Calculated properties

[r2SCAN+SOC] Ca3Pt4Zn7 (P-1), Ta substituting for Ca (18-fold site), 1 in 6: density of electronic states g(E) within roughly 0.4 eV on either side of the Fermi level = 0.380 states/eV per atom
[HSE06] trigonal YPdTl (P31m), V_Pd[0] (next to 3 Tl and 6 Y), 27-atom simulation cell: density of electronic states g(E) within roughly 0.4 eV on either side of the Fermi level = 0.501 states/eV per atom
[HSE06] rhombohedral Mg2Ta2Ir3 (R-3m): density of electronic states g(E) within roughly 0.4 eV on either side of the Fermi level = 0.272 states/eV per atom
[HSE06] HfW3N2 (P4mm): density of electronic states g(E) within roughly 0.4 eV on either side of the Fermi level = 0.230 states/eV per atom